Calculated properties

Hf4ZrC4 (I4/m)
functional: PET-MAD-S 1.6 (machine-learned potential)
elastic constant C44: 125.4 GPa
Poisson's ratio (Hill average): 0.181
longitudinal speed of sound in a polycrystal: 5.680 km/s
transverse speed of sound in a polycrystal: 3.545 km/s
elastic Debye temperature: 483.1 K

Sn$_{2}$SiGe$_{2}$ (R3m)
functional: SevenNet-0 (machine-learned potential)
elastic constant C44: 11.30 GPa
Poisson's ratio (Hill average): 0.382
Vickers hardness (empirical estimate): 1.710 GPa
longitudinal speed of sound in a polycrystal: 3.478 km/s
transverse speed of sound in a polycrystal: 1.518 km/s
elastic Debye temperature: 168.5 K

Ta$_{4}$Nb$_{4}$Mo (I4/mmm)
functional: PET-OMat-S (machine-learned potential)
elastic constant C44: 11.11 GPa
Poisson's ratio (Hill average): 0.447
longitudinal speed of sound in a polycrystal: 4.147 km/s
transverse speed of sound in a polycrystal: 1.289 km/s
elastic Debye temperature: 167.0 K

LaCr$_{2}$AlO$_{6}$ (R3)
functional: DFT-HSE06
remark: not the ground state
elastic constant C44: 96.77 GPa
largest spin moment on one atom: 2.591 μB
Poisson's ratio (Hill average): 0.284
longitudinal speed of sound in a polycrystal: 7.660 km/s
transverse speed of sound in a polycrystal: 4.210 km/s
elastic Debye temperature: 633.9 K

HfVSb (I4/mmm)
functional: PET-MAD-S 1.6 (machine-learned potential)
elastic constant C44: 24.84 GPa
Poisson's ratio (Hill average): 0.356
longitudinal speed of sound in a polycrystal: 4.005 km/s
transverse speed of sound in a polycrystal: 1.896 km/s
elastic Debye temperature: 237.7 K

YRh$_{2}$Zn$_{3}$ (P6/mmm)
functional: PET-OMAD-S (machine-learned potential)
elastic constant C44: 61.47 GPa
Poisson's ratio (Hill average): 0.326
longitudinal speed of sound in a polycrystal: 4.858 km/s
transverse speed of sound in a polycrystal: 2.469 km/s
elastic Debye temperature: 326.2 K

MgZrPd$_{2}$ (Fm$\bar{3}$m)
functional: HSE03
elastic constant C44: 47.74 GPa
Poisson's ratio (Hill average): 0.363
longitudinal speed of sound in a polycrystal: 4.777 km/s
transverse speed of sound in a polycrystal: 2.216 km/s
elastic Debye temperature: 287.1 K

Hf$_{6}$PbAs$_{2}$ (P3)
functional: MACE-MPA-0 (machine-learned potential)
elastic constant C44: 85.14 GPa
Poisson's ratio (Hill average): 0.319
longitudinal speed of sound in a polycrystal: 4.037 km/s
transverse speed of sound in a polycrystal: 2.080 km/s
elastic Debye temperature: 254.2 K

Na3CaYS4 (P-43m)
functional: DFT-PBEsol
elastic constant C44: 11.55 GPa
Poisson's ratio (Hill average): 0.373
longitudinal speed of sound in a polycrystal: 5.071 km/s
transverse speed of sound in a polycrystal: 2.282 km/s
elastic Debye temperature: 256.4 K

Li$_{3}$Mg (Fm$\bar{3}$m)
functional: DFT-PBEsol
elastic constant C44: 15.70 GPa
Poisson's ratio (Hill average): 0.343

Mg3Al2S6 (R3), on the lattice of Mg3Al2Se6
functional: PET-OMAD-S (machine-learned potential)
elastic constant C44: 11.97 GPa
Poisson's ratio (Hill average): 0.228
longitudinal speed of sound in a polycrystal: 4.984 km/s
transverse speed of sound in a polycrystal: 2.958 km/s
elastic Debye temperature: 329.0 K

ScSbGa2O6 (R3)
functional: MACE-MPA-0 (machine-learned potential)
elastic constant C44: 31.07 GPa
Poisson's ratio (Hill average): 0.375
longitudinal speed of sound in a polycrystal: 5.140 km/s
transverse speed of sound in a polycrystal: 2.297 km/s
elastic Debye temperature: 339.8 K

zinc fluorotitanate (ZnTiF$_{6}$) (P$\bar{3}$1c)
functional: SevenNet-0 (machine-learned potential)
elastic constant C44: 28.94 GPa
Poisson's ratio (Hill average): 0.117
longitudinal speed of sound in a polycrystal: 4.165 km/s
transverse speed of sound in a polycrystal: 2.743 km/s
elastic Debye temperature: 376.4 K

tetragonal BeAg2HfS4 (#121)
functional: PET-MAD-S 1.6 (machine-learned potential)
elastic constant C44: 11.40 GPa
Poisson's ratio (Hill average): 0.404
longitudinal speed of sound in a polycrystal: 4.019 km/s
transverse speed of sound in a polycrystal: 1.617 km/s
elastic Debye temperature: 197.1 K

Ca$_{3}$Au$_{2}$AgTl$_{3}$ (P$\bar{6}$2m)
functional: PET-OMAD-S (machine-learned potential)
elastic constant C44: 29.48 GPa
Poisson's ratio (Hill average): 0.322
longitudinal speed of sound in a polycrystal: 2.845 km/s
transverse speed of sound in a polycrystal: 1.458 km/s
elastic Debye temperature: 169.4 K

SnSi$_{8}$C (R3m)
functional: PET-MAD-S 1.6 (machine-learned potential)
elastic constant C44: 45.59 GPa
Poisson's ratio (Hill average): 0.270
Vickers hardness (empirical estimate): 7.216 GPa
longitudinal speed of sound in a polycrystal: 7.057 km/s
transverse speed of sound in a polycrystal: 3.960 km/s
elastic Debye temperature: 488.6 K

AgPbSeF (P4/nmm)
functional: PET-MAD-S 1.6 (machine-learned potential)
elastic constant C44: 21.08 GPa
Poisson's ratio (Hill average): 0.345
longitudinal speed of sound in a polycrystal: 3.207 km/s
transverse speed of sound in a polycrystal: 1.560 km/s
elastic Debye temperature: 191.2 K

Rh$_{2}$AgGe (Fm$\bar{3}$m)
functional: vdW-DF3-opt2
elastic constant C44: 6.34 GPa
Poisson's ratio (Hill average): 0.464
longitudinal speed of sound in a polycrystal: 4.398 km/s
transverse speed of sound in a polycrystal: 1.139 km/s
elastic Debye temperature: 158.3 K

TiSn$_{3}$S$_{8}$ (R$\bar{3}$m)
functional: MACE-MPA-0 (machine-learned potential)
elastic constant C44: 22.89 GPa
Poisson's ratio (Hill average): 0.267
longitudinal speed of sound in a polycrystal: 4.580 km/s
transverse speed of sound in a polycrystal: 2.583 km/s
elastic Debye temperature: 301.1 K

Sc$_{2}$RuIr (Fm$\bar{3}$m)
functional: rev-vdW-DF2
elastic constant C44: 70.16 GPa
Poisson's ratio (Hill average): 0.298
longitudinal speed of sound in a polycrystal: 5.254 km/s
transverse speed of sound in a polycrystal: 2.820 km/s
elastic Debye temperature: 369.5 K

Pb$_{3}$ZnSTe$_{3}$ (R3m)
functional: PET-OMat-S (machine-learned potential)
elastic constant C44: 1.61 GPa
Poisson's ratio (Hill average): 0.419

RbInBiH (R3m)
functional: PET-OMAD-S (machine-learned potential)
elastic constant C44: 9.42 GPa
Poisson's ratio (Hill average): 0.268
longitudinal speed of sound in a polycrystal: 2.502 km/s
transverse speed of sound in a polycrystal: 1.408 km/s
elastic Debye temperature: 148.1 K

Nb4W2CoPt (R-3m)
functional: MACE-MPA-0 (machine-learned potential)
elastic constant C44: 56.42 GPa
Poisson's ratio (Hill average): 0.373
longitudinal speed of sound in a polycrystal: 4.913 km/s
transverse speed of sound in a polycrystal: 2.210 km/s
elastic Debye temperature: 292.0 K

Cu8Ga (I4/mmm)
functional: PET-OMat-S (machine-learned potential)
elastic constant C44: 68.49 GPa
Poisson's ratio (Hill average): 0.348
longitudinal speed of sound in a polycrystal: 4.707 km/s
transverse speed of sound in a polycrystal: 2.270 km/s
elastic Debye temperature: 330.5 K

Ba$_{4}$HgPb$_{2}$ (R$\bar{3}$m)
functional: SevenNet-l3i5 (machine-learned potential)
elastic constant C44: 8.87 GPa
Poisson's ratio (Hill average): 0.315
longitudinal speed of sound in a polycrystal: 2.355 km/s
transverse speed of sound in a polycrystal: 1.224 km/s
elastic Debye temperature: 115.0 K

Sc$_{3}$BiN$_{2}$ (P6$_{3}$/mmc)
functional: PET-OMat-S (machine-learned potential)
elastic constant C44: 57.09 GPa
Poisson's ratio (Hill average): 0.251
longitudinal speed of sound in a polycrystal: 5.671 km/s
transverse speed of sound in a polycrystal: 3.270 km/s
elastic Debye temperature: 431.3 K

Ga$_{4}$B$_{2}$As$_{5}$Sb (P3m1)
functional: DFT-r2SCAN
elastic constant C44: 45.06 GPa
Poisson's ratio (Hill average): 0.234
Vickers hardness (empirical estimate): 7.660 GPa
longitudinal speed of sound in a polycrystal: 5.234 km/s
transverse speed of sound in a polycrystal: 3.083 km/s
elastic Debye temperature: 370.7 K

Pd9NiCu2 (P4/mmm)
functional: PET-OMat-S (machine-learned potential)
elastic constant C44: 76.39 GPa
Poisson's ratio (Hill average): 0.366
longitudinal speed of sound in a polycrystal: 4.559 km/s
transverse speed of sound in a polycrystal: 2.098 km/s
elastic Debye temperature: 289.1 K

hexagonal CeFe2Al3 (#191)
functional: SevenNet-0 (machine-learned potential)
remark: not the ground state
elastic constant C44: 66.87 GPa
Poisson's ratio (Hill average): 0.302
longitudinal speed of sound in a polycrystal: 5.329 km/s
transverse speed of sound in a polycrystal: 2.836 km/s
elastic Debye temperature: 371.9 K

CoNi$_{5}$Al (I4mm)
functional: PET-OMat-S (machine-learned potential)
elastic constant C44: 130.9 GPa
Poisson's ratio (Hill average): 0.299
longitudinal speed of sound in a polycrystal: 6.115 km/s
transverse speed of sound in a polycrystal: 3.274 km/s
elastic Debye temperature: 487.3 K

fluorite-type CoSi2 (Fm-3m)
functional: DFT-r2SCAN
elastic constant C44: 101.1 GPa
Poisson's ratio (Hill average): 0.327
longitudinal speed of sound in a polycrystal: 7.716 km/s
transverse speed of sound in a polycrystal: 3.913 km/s
elastic Debye temperature: 562.6 K
experiment: C44 84 GPa (single crystal, 298 K, ultrasonic), Debye temperature 510 K

manganese monoselenide (MnSe) (P6$_{3}$/mmc)
functional: CHGNet 0.3.0 (machine-learned potential)
remark: not the ground state; doubtful: it relaxed to a cell whose proportions differ from the given one's by over 8%
elastic constant C44: 12.46 GPa
Poisson's ratio (Hill average): 0.379
longitudinal speed of sound in a polycrystal: 3.651 km/s
transverse speed of sound in a polycrystal: 1.613 km/s
elastic Debye temperature: 199.6 K
experiment: MnSe (cubic, Fm-3m): Debye temperature 360 K